Calculated properties

Sc6IrAs2(10-10) surface [P-62m, #189], 19.0 Å thin film by r2SCAN => surface energy 0.91 J m⁻²
Lu2W3O12 [C2/c, #15] by B1WC => calculated E_gap 5.01 eV
HfGe3O8 [P2/m], neutral O vacancy (site 4 of 4), 48-atom cell by DD-r2SCANH => calculated largest E_g near the Fermi energy 3.614 eV, calculated energy of the lowest unoccupied state relative to the highest occupied state 3.614 eV
BaCo2Si2 [I4/mmm] by HSE06 => calculated E_gap 0.00 eV
InCuFe2Se4 [I-42m, #121] by r2SCAN+rVV10 => calculated energy of the lowest unoccupied state relative to the highest occupied state 0.184 eV
MgRh4Se8(001) surface [F-43m, #216], 15.6 Å thin film by HSE06 (remark: doubtful: it includes the strain energy of another functional's geometry) => surface energy 0.36 J m⁻²
ZrS2, Se incorporated on the S sublattice in a sheet, x_Se = 2.08% by MS0 => ionization potential (IP) 6.79 eV
Ca2Ag3AlSn4 [C222, #21], Ge incorporated on the Sn sublattice (site 3 of 3), on 1 of 12 sublattice sites by r2SCAN => ΔE_sub -0.06 eV
ordered InP0.4As0.6(100) surface [I-4m2, #119], 4.2 Å thin film by LDA => ionization potential (IP) 5.33 eV
SnPtS2Te2 [Imm2], (010) surface, 7.8 Å film by WC (remark: doubtful: it includes the strain energy of another functional's geometry) => surface energy 0.36 J m⁻²
ordered CaIrGe0.5Si0.5 [P4mm, #99], neutral Ca vacancy (14-fold site), 24-site supercell by r2SCAN => average displacement of first-nearest-neighbor atoms away from the defect site -0.021 Å, greatest distance moved by any host atom 0.119 Å
L21 MnRu2Sb, Co incorporated on the Mn sublattice, on 1 of 8 sublattice sites by HSE06 => DOS near E_F (about ±0.4 eV) 0.367 states/eV per atom, electron spin polarization in an energy window around E_F 61.73 %, total magnetic moment per cell 31.6 μB, maximum spin magnetic moment on a single atom 4.148 μB
TiFe3C [Pm-3m, #221], W incorporated on the Ti sublattice, on 1 of 8 sublattice sites by HSE06 => ΔE_sub 2.40 eV
Ge2Bi2Te5 [R3m], In substituting for Ge (site 2 of 2), 1 in 8 by rVV10 (remark: doubtful) => total magnetic moment per cell 0.332 μB, maximum spin magnetic moment on a single atom 0.041 μB
SrTe(10-10) surface [P6_3/mmc, #194], 11.9 Å thin film by PBEsol => ionization potential (IP) 5.11 eV
TaCo2Al [Fm-3m, #225], Fe incorporated on the Al sublattice, on 1 of 8 sublattice sites by r2SCAN+rVV10 => DOS near E_F (about ±0.4 eV) 0.219 states/eV per atom, electron spin polarization in an energy window around E_F 90.34 %, total magnetic moment per cell 21 μB, maximum spin magnetic moment on a single atom 3.274 μB